HSE06+D3(BJ) run on LiYB4H16 (P-42m), neutral H vacancy (site 2 of 3), 44-atom cell finished: calculated widest gap near the Fermi level = 2.781 eV, calculated gap between filled and empty levels = 2.359 eV, net spin moment of the cell = 1 μB, largest spin moment on one atom = 0.303 μB
OFR2 run on calcium cadmium copper oxide (CaCdCu4O6) (Pmm2) (remark: doubtful: it includes the strain energy of another functional's geometry) finished: energy of mixing from CaCu2O3 and CdCu2O3 in the Pmmn structure = 1.547 meV/atom
GGA-PBEsol run on InGa2AsSb2 (Imm2) finished: bulk modulus = 53 GPa
GGA-PBEsol run on Ti6CN (P-31c), neutral C-site vacancy (V_C), 48-site supercell (remark: doubtful: the average over energy may be far from the value at the Fermi level itself, and can even change the other way) finished: density of states within about 0.4 eV of the Fermi level = 0.956 states/eV per atom
N12-SX run on ordered Mg0.2Cd0.8S (I-4m2), (100) face, film thickness 4.1 Å finished: electron affinity = 3.18 eV
r²SCAN run on CrFe3Ir4 (I4/mmm), (100) surface, 9.3 Å film (remark: doubtful: the cells may be in different spin or electronic states, so their differences needn't come from the stated change) finished: density of states within about 0.2 eV of the Fermi level = 1.028 states/eV per atom, spin polarisation near the Fermi level = 5.85 %
r²SCAN run on lanthanum rhodium selenide (LaRh6Se8) (R-3), N substitutional on Se (N_Se) (3-fold site), 1 in every 16 substituted finished: density of states within about 0.4 eV of the Fermi level = 0.433 states/eV per atom
r2SCAN+D3(BJ) run on Mo2S2SeTe (C2/m), sheet, number of layers: 3 (remark: doubtful) finished: ionization energy = 4.71 eV
r²SCAN run on vanadium titanium molybdenum oxide (V2TiMoO8) (Cmm2), (100) face, film thickness 9.7 Å finished: work function = 5.49 eV
GGA-PBEsol run on intermetallic TiAl2Cu2 (R-3m) finished: calculated band gap = 0.00 eV
r2SCAN+SOC run on Mg2Sc3Cu (P4/mmm), Li substituting for Mg, 1 in 8 finished: density of states within about 0.4 eV of the Fermi level = 0.868 states/eV per atom
HISS run on intermetallic CrCu8 (I4/mmm) finished: calculated band gap = 0.00 eV
optB88-vdW run on rubidium thallium gold iodide (RbTlAu2I4) (I222), (001) face, film thickness 13.0 Å finished: electron affinity = 3.03 eV
HSE run on intermetallic Zr3Rh2AuAl3 (P-62m), (10-10) face, film thickness 18.8 Å finished: work function = 3.84 eV
GGA-PBEsol run on ScSeS (P-1), (110) surface, 11.5 Å film finished: surface energy = 0.75 J/m2
r²SCAN run on titanium telluride (Ti5Te4) (I4/m), (110) face, film thickness 21.4 Å finished: surface energy = 0.41 J/m2
GGA-PBEsol run on aluminum tin sulfide (AlSnS2) (I4/mcm), (100) face, film thickness 15.6 Å finished: work function = 4.08 eV
GGA-PBEsol run on intermetallic SrPdNiGa5 (Imm2) finished: bulk modulus = 80 GPa
PET-OMAD-S (machine-learned potential) run on Ti3SiGe2 (P63/mmc), neutral Si-site vacancy (V_Si), vs. pure elements, 36 atoms/cell finished: formation energy = 2.43 eV
r2SCAN+rVV10 run on Ti3AlC (R-3m) finished: density of states within about 0.4 eV of the Fermi level = 0.643 states/eV per atom
r2SCAN+rVV10 run on barium cobalt silicide (BaCoSi) (P4/nmm), (100) face, film thickness 3.9 Å (remark: doubtful: it includes the strain energy of another functional's geometry) finished: surface energy = 1.07 J/m2
r2SCAN+SOC run on intermetallic TaPt5 (Cmmm) finished: calculated band gap = 0.00 eV
LDA run on intermetallic MgCu2Zn4 (R-3m), (0001) face, film thickness 6.2 Å (remark: doubtful: it includes the strain energy of another functional's geometry) finished: surface energy = 1.25 J/m2
HSE run on Y2Cu2Ga (C2/c), (010) surface, 5.4 Å film finished: calculated band gap = 0.00 eV